| compound | case | theory | remark | principal ¹³C hyperfine coupling constant of smallest magnitude [MHz] | intermediate-magnitude principal value of the ¹³C hyperfine tensor [MHz] | largest-magnitude principal value of the ¹³C hyperfine tensor [MHz] | core polarisation term of the ¹³C isotropic HFCC [MHz] |
|---|---|---|---|---|---|---|---|
| 4H-SiC | Pt_Si, 4H polytype, charge 0, spin 1, on the hexagonal site of Si, about Cs symmetry, nucleus: C with 4 Si at 1.88 to 1.89 Å, 4.76 Å from the atom with the most spin, mean of 4 alike | HSE06 hybrid DFT | the ground state is unsure | 5.85 | 5.89 | 9.20 | -0.98 |
| cubic diamond (C) | S_C–S_C center, charge -1, spin 1/2, about Cs symmetry, nucleus: C with 4 C at 1.43 to 1.60 Å and 1 S at 2.08 Å, 2.08 Å from the atom with the most spin | HSE06 hybrid DFT | - | 43.4 | 43.4 | 46.5 | 1.12 |